DFT results

[rev-vdW-DF2] hexagonal indium aluminum sulfide (InAl3S4) in P63mc, biaxially strained by +3% in the (0001) plane: average of the two in-plane principal stresses (tension taken as positive) = 3.292 GPa
[r2SCAN] trigonal ytterbium cadmium phosphide (YbCd2P2) in P-3m1: elastic constant C44 = 37.62 GPa, Poisson's ratio (Hill) = 0.254, v_L (polycrystal) = 4.085 km/s, aggregate shear-wave velocity V_S = 2.345 km/s, Debye temperature from elastic wave velocities = 277.5 K
[MS1] cubic Cs2LiRuC6N6 in Fm-3m: density of states within about 0.4 eV of the Fermi energy = 0.275 states/eV per atom, near-E_F spin polarization = -79.14 %, maximum local spin moment = 0.697 μB
[r2SCAN] tetragonal MnAlPb intermetallic in P4/nmm, lattice parameters set to MnAlGe values: magnetic moment per atom = 0.6 μ_B/atom